Calculated properties

Compound, Case, Functional, Remark, Result
Cl substituting for one Cu atom at a depth of 2.1 Å in Cu(111), -, r2SCAN+rVV10 on rescaled rev-vdW-DF2 geometries, the same calculation in rev-vdW-DF2 missed its lab check on pure metals, "substitution energy of Cl for Cu (Cl referenced to gas-phase HCl minus ½ H2, Cu to solid Cu) 2.31 eV; segregation energy E_seg with respect to the same type of site at a depth of 4.1 Å (negative if this site is favoured) -0.17 eV"
silicon replacing one cobalt atom 3.0 Å beneath the CoSi(100) surface terminated by cobalt and silicon, -, r2SCAN+rVV10 on rescaled rev-vdW-DF2 geometries, "the same calculation in rev-vdW-DF2 missed its lab check on pure metals; the slab may have a lower magnetic state; the clean slab may be magnetic; metastable, as a structure with a displaced host atom lies lower", "E_sub (Si from Si(s), Co to FM Co(s)) 2.04 eV"
substitutional P at a lattice site 4.0 Å below the stepped Mo(321) surface, -, BEEF-vdW on rescaled rev-vdW-DF2 geometries, the same calculation in rev-vdW-DF2 missed its lab check on pure metals, "ΔE_sub (P from PH3(g) − 3/2 H2(g), Mo to Mo(s)) 0.06 eV"
"C_Co in CoSi2(110) (top surface layer, Co/Si-terminated)", -, r2SCAN+rVV10 on rescaled rev-vdW-DF2 geometries, the same calculation in rev-vdW-DF2 missed its lab check on pure metals, substitution energy with C referenced to gas-phase CH4 minus 2 H2 and Co to ferromagnetic bulk Co 3.16 eV; segregation energy E_seg with respect to the same type of site at a depth of 3.8 Å (negative if this site is favoured) -1.12 eV
Ga substituting for one Pd atom at a depth of 2.3 Å in Pd(111), -, BEEF-vdW on rescaled rev-vdW-DF2 geometries, the same calculation in rev-vdW-DF2 missed its lab check on pure metals, "ΔE_sub (Ga from GaH3(g) − 3/2 H2(g), Pd to Pd(s)) -3.50 eV; segregation energy E_seg with respect to the same type of site at a depth of 4.5 Å (negative if this site is favoured) -0.08 eV"
W in place of one Ni atom 3.3 Å below the Ni/Si-terminated NiSi(010) surface, axes b < a < c, rev-vdW-DF2, this method missed its lab check on pure metals, "E_sub (W from W(s), Ni to FM Ni(s)) 2.05 eV; segregation energy E_seg with respect to the same type of site at a depth of 5.0 Å (negative if this site is favoured) -0.14 eV"
Si-substituted Ru(10-11) (one host atom replaced in the top layer), -, r2SCAN+rVV10 on rescaled rev-vdW-DF2 geometries, the same calculation in rev-vdW-DF2 missed its lab check on pure metals, formation energy of substitutional Si on the Ru site (referenced to the elemental solids) -1.94 eV; segregation energy E_seg with respect to the same type of site at a depth of 4.4 Å (negative if this site is favoured) -1.51 eV
I substituting for one W atom at a depth of 2.2 Å in W(110), -, RPBE on rescaled rev-vdW-DF2 geometries, the same calculation in rev-vdW-DF2 missed its lab check on pure metals, "substitution energy of I for W (I referenced to gas-phase HI minus ½ H2, W to solid W) 5.58 eV; segregation energy E_seg with respect to the same type of site at a depth of 4.4 Å (negative if this site is favoured) 0.21 eV"